With HSE06, we obtain for C on Si's site with added H near the interface of nitrided SiO2 on 4H-SiC(11-20) (interface 1, 6.8 Å inside the 4H-SiC) (remark: one site in one model; the passivant doesn't stay bonded at the defect) a net spin moment (charge state 0) of 1 μB and a largest Hirshfeld spin of one atom, on C (charge state 0) of 0.43 μB.

Calculations on a near-interface O_i at the GaN(0001)/Al2SiO5 interface (1.3 Å into the GaN from interface 2, the N face, (000-1), of GaN against Al2SiO5, bonded to 4 Ga at charge +2, bonded to 3 Ga at charge -2) with HSE06 (remark: one site in one model) yield a net spin moment (charge state +1) of 1 μB, a length of the O atom's shortest bond, to N (charge state +1) of 1.351 Å, an intrinsic atomic orbital (IAO) charge of the O atom (charge state +1) of -0.41 e and a largest Hirshfeld spin of one atom, on N (charge state +1) of 0.64 μB.

With HSE06, we obtain for a Ga dangling bond (backed by three N) with added Cl near the interface of SiO2 on the polar faces of Al0.25Ga0.75N (0.6 Å into the Al0.25Ga0.75N from interface 1, the metal face, (0001), of Al0.25Ga0.75N against SiO2) (remark: one site in one model; the passivant also bonds to other atoms) a net spin moment (charge state -2) of 0.00 μB, a length of the Cl atom's shortest bond, to Ga (charge state -2) of 2.478 Å and an intrinsic atomic orbital (IAO) charge of the Cl atom (charge state -2) of -0.15 e.

Calculations on one H2 molecule on pristine freestanding 1L 1H-MoS2 (transition-state structure for through-plane transport) with RPBE-D3(0) on r2SCAN+rVV10 geometries (remark: the gas bonds to the opening on its way, and may stay there; the molecule splits and forms again on the way) yield a net spin moment of 2 μB.

With rev-vdW-DF2 on r2SCAN+rVV10 geometries, we obtain for one F atom on an unsupported h-BN monolayer with a 21.8° misorientation tilt boundary of five- and seven-membered rings bearing B–B bonds (arriving from underneath, at its landing site on the relaxed, face-asymmetric defect) a net spin moment of 1 μB.

Calculations on near-interfacial O_i defect in an a-Al2O3/a-InGaZn4O7 stack (at a depth of 5.7 Å in amorphous InGaZn4O7 from interface 1, bonded to 1 Ga + 2 Zn for q = +1 and to 3 Ga for q = -2) with HSE06 (remark: one site in one model; the defect moves or rebonds away from this site) yield a net spin moment (charge state +1) of 1 μB, a length of the O atom's shortest bond, to Ga (charge state +1) of 1.791 Å, an intrinsic atomic orbital (IAO) charge of the O atom (charge state +1) of -1.12 e and a largest Hirshfeld spin of one atom, on O (charge state +1) of 0.48 μB.

Calculations on oxygen vacancy (V_O) close to the interface between amorphous Y2O3 and amorphous SiO2 (layer: amorphous Y2O3, distance from interface 1: 4.3 Å, bonded atoms: 3 Y) with HSE06 (remark: one site in one model) yield a net spin moment (charge state +2) of 0.00 μB and a shortest distance across the vacancy, Y-Y (charge state +2) of 3.70 Å.

With HSE06, we obtain for Ge on Ga's site with added H near the interface of SiO2 on the polar faces of GaN (SiO2/GaN interface 1, gallium-polar (0001) orientation of the GaN, 3.2 Å into the GaN) (remark: one site in one model) a net spin moment (charge state +1) of 1 μB and a largest Hirshfeld spin of one atom, on Ga (charge state +1) of 0.53 μB.

Calculations on Rh_i in Si-rich a-SiN:H with 13 at.% H (q = -1, ensemble mean over amorphous models, lowest-energy site in each) with r2SCAN (remark: the glass is a bond-switching model) yield a net spin moment of 0.0 μB.

With HSE06, we obtain for interstitial O near the interface of Hf0.5Zr0.5O2/SiO2 on Si(001) (0.9 Å into the amorphous SiO2 from interface 1, the upper (001) face of Si against SiO2, bonded to 2 Si at charge +1, bonded to 2 Si at charge -2) (remark: one site in one model; its rebonding leaves an atom further out short of a bond; the defect moves or rebonds away from this site) a net spin moment (charge state +1) of 1 μB, a length of the O atom's shortest bond, to Si (charge state +1) of 1.626 Å, an intrinsic atomic orbital (IAO) charge of the O atom (charge state +1) of -0.91 e and a largest Hirshfeld spin of one atom, on Si (charge state +1) of 0.33 μB.

Calculations on interstitial C near the interface of Al2O3 on 4H-SiC(0001) (3.1 Å into the amorphous Al2O3 from interface 1, the Si face, (0001), of 4H-SiC against Al2O3, bonded to 1 Al + 2 O at charge +2, bonded to 4 Al at charge -4) with HSE06 (remark: one site in one model) yield a net spin moment (charge state 0) of 0.00 μB, a length of the C atom's shortest bond, to O (charge state 0) of 1.268 Å and an intrinsic atomic orbital (IAO) charge of the C atom (charge state 0) of -0.14 e.

Calculations on interstitial O near the interface of amorphous ZrO2 on amorphous Al2O3 (0.9 Å into the amorphous Al2O3 from interface 1, bonded to 2 Al + 1 Zr at charge +2, bonded to 3 Al at charge -2) with HSE06 (remark: one site in one model; the defect moves or rebonds away from this site) yield a net spin moment (charge state 0) of 0.00 μB, a length of the O atom's shortest bond, to Al (charge state 0) of 1.745 Å and an intrinsic atomic orbital (IAO) charge of the O atom (charge state 0) of -0.86 e.

Calculations on a silicon vacancy (V_Si) in the vicinity of the Si(111)-Si3N4 interface (Si side of interface 1, 3.7 Å in, site bound to 4 Si) with HSE06 (remark: one site in one model; the defect moves or rebonds away from this site) yield a net spin moment (charge state -1) of 1 μB, a shortest distance across the vacancy, Si-Si (charge state -1) of 3.35 Å and a largest Hirshfeld spin of one atom, on Si (charge state -1) of 0.25 μB.

Calculations on an O vacancy with added 2 F near the interface of SiO2 on Si0.5Ge0.5(001) strained to Si (0.3 Å into the Si0.5Ge0.5 from interface 1) with HSE06 (remark: one site in one model) yield a net spin moment (charge state +2) of 0.00 μB.

Calculations on S-decorated O vacancy near the interface of amorphous Al2O3 on amorphous SiO2 (distance from interface 1 into the amorphous Al2O3: 0.6 Å) with HSE06 (remark: one site in one model; its depth differs with its charge) yield a net spin moment (charge state +2) of 0.00 μB, a length of the S atom's shortest bond, to O (charge state +2) of 1.685 Å and an intrinsic atomic orbital (IAO) charge of the S atom (charge state +2) of 0.13 e.

Calculations on an O vacancy near the interface of amorphous La2O3 on amorphous HfO2 (5.4 Å into the amorphous HfO2 from interface 1, at a site bonded to 3 Hf) with HSE06 (remark: one site in one model) yield a net spin moment (charge state +2) of 0.00 μB and a shortest distance across the vacancy, Hf-Hf (charge state +2) of 3.78 Å.